DFT results

HfZrO4 (space group I4_1/a, #88), neutral V_Zr center, 24-atom supercell, referenced to the pure elements / WC (remark: doubtful: it includes the strain energy of another functional's geometry) / formation enthalpy: 16.70 eV
CaBi2 (space group Cmcm), (001) surface, 4.5 Å film / rSCAN (remark: doubtful: it includes the strain energy of another functional's geometry) / γ_surf: 0.44 J m⁻²
Cd4ZnSe5 (space group I-4m2, #119) / SevenNet-0 (machine-learned potential) / elastic stiffness constant C44: 19.07 GPa / Hill-averaged Poisson ratio: 0.362
Ti4VCN4 (space group Immm), (001) surface, 22.3 Å film / r2SCAN meta-GGA (remark: doubtful: it includes the strain energy of another functional's geometry) / γ_surf: 3.02 J m⁻²